Simulation summary

Within HSE06, an Os atom occupying a Ti lattice site in tetragonal strontium titanium oxide (charge +1, spin 3/2, about C1 symmetry, nucleus: Os with 6 O at 1.93 to 1.96 Å, part of the defect and with the most spin) (remark: transition-metal guests' couplings missed their lab check; some of the distortion may be the host's own; the orbital term is left out, and may be large; the isotropic part lacks core polarization; in a test radical the isotropic part was over 25% off the all-electron value) is found to have a b(¹⁸⁹Os) (with A∥ = a + 2b) of 0.14 MHz.